Simulation summary

Task: estimate the LAK on r2SCAN geometries result for an O atom (bonded to 1 In and 2 Ga; to 1 In, 2 Ga and 1 Zn without the defect; 2.56 Å from the defect) at an O vacancy holding one H (charge -1; as H on metal; the missing O was bonded to 2 In, 1 Ga and 1 Zn; nearest metals Zn at 1.9 Å, In at 2.3 Å, In at 2.3 Å, Ga at 2.5 Å and In at 3.4 Å) in amorphous In-Ga-Zn oxide (In:Ga:Zn = 1:2:1) (remark: such values missed their lab check; a learned potential made the glass; it may ionize in a larger cell; metals trap two of the electrons, and in HSE06 such forms are almost never as stable as charge +1).
Answer: quadrupole coupling C_Q of ¹⁷O 4.70 MHz

Task: estimate the r²SCAN result for an O atom (bonded to 1 In and 2 Ga; 2.42 Å from the defect) at interstitial H (charge +1; as a hydroxyl; nearest metals Ga at 2.5 Å, In at 2.6 Å, Ga at 2.7 Å, Ga at 2.8 Å and In at 3.2 Å) in amorphous ternary oxide containing indium and gallium in a mole ratio of 1 to 2 (remark: such values missed their lab check; a learned potential made the glass).
Answer: quadrupole coupling C_Q of ¹⁷O 4.67 MHz and field-gradient asymmetry η 0.11

Task: estimate the LAK on r2SCAN geometries result for an O atom (bonded to 2 Ga and 1 Zn; 2.87 Å from the defect) at an O vacancy with one H 2.1 Å away (charge -1; as H on metal; the missing O was bonded to 3 Ga; the metals nearest to the vacant site are Ga at 1.5 Å, Ga at 1.6 Å, Ga at 2.1 Å, Ga at 3.2 Å and Zn at 3.3 Å) in amorphous ternary oxide containing gallium and zinc in a mole ratio of 5 to 1 (remark: such values missed their lab check; a learned potential made the glass; metals trap two of the electrons).
Answer: quadrupole coupling C_Q of ¹⁷O 5.02 MHz

Q: What does HSE06 on r2SCAN geometries give for an O atom (bonded to 2 Ga and 1 Zn; 3.20 Å from the defect) at interstitial H (charge +1; as a hydroxyl; nearest metals Zn at 2.4 Å, Ga at 2.5 Å, Ga at 2.8 Å, Ga at 2.8 Å and Ga at 2.9 Å) in amorphous ternary oxide containing gallium and zinc in a mole ratio of 2 to 1 (remark: such values missed their lab check; a learned potential made the glass; includes a lasting rearrangement of the glass)?
A: The quadrupole coupling C_Q of ¹⁷O is 5.70 MHz.

Task: estimate the r²SCAN result for an O atom (bonded to 4 In at 2.11 to 2.47 Å) in amorphous In-Ga-Zn oxide (In:Ga:Zn = 2:1:3) (defect-free, quenched sample 6) (remark: such values missed their lab check; a learned potential made the glass; the sign means little, as η is near 1).
Answer: quadrupole coupling C_Q of ¹⁷O 1.56 MHz and field-gradient asymmetry η 0.98

Task: estimate the LAK on r2SCAN geometries result for an O atom (bonded to 2 Ga and 1 Zn; 3.07 Å from the defect) at an O vacancy (charge 0; the missing O was bonded to 2 Ga and 1 Zn; nearest metals Ga at 1.2 Å, Ga at 1.7 Å, Zn at 2.7 Å, Ga at 3.1 Å and Zn at 3.3 Å) in amorphous Ga-Zn oxide (Ga:Zn = 1:1) (remark: such values missed their lab check; a learned potential made the glass).
Answer: quadrupole coupling C_Q of ¹⁷O 4.42 MHz

Q: What does r²SCAN give for an O atom (bonded to 3 Ga and 1 Zn; 2.61 Å from the defect) at an O vacancy holding two H (charge +2; as one H on metal and a hydroxyl; the missing O was bonded to 1 In, 1 Ga and 2 Zn; nearest metals Zn at 1.9 Å, Zn at 2.0 Å, Ga at 2.2 Å, In at 2.4 Å and Ga at 3.5 Å) in amorphous InGaZnO_x (In/Ga/Zn molar ratio 1/4/1) (remark: such values missed their lab check; a learned potential made the glass; the structure isn't a minimum in HSE06)?
A: The quadrupole coupling C_Q of ¹⁷O is -3.87 MHz and the field-gradient asymmetry η is 0.66.

Task: estimate the HSE06 on r2SCAN geometries result for an O atom (bonded to 1 In and 2 Ga at 1.81 to 2.22 Å) in amorphous ternary oxide containing indium and gallium in a mole ratio of 1 to 5 (no defects, quench #3) (remark: such values missed their lab check; a learned potential made the glass).
Answer: quadrupole coupling C_Q of ¹⁷O -1.63 MHz